DFT results

crystal; functional; N 1s core-level shift [eV]; Si 2p XPS shift of the left-hand atom [eV]
NC-Si-NH-Si(O)-F dimer configuration (ε = −2%); Quantum ESPRESSO (PBE, equivalent core); -1.20; 1.42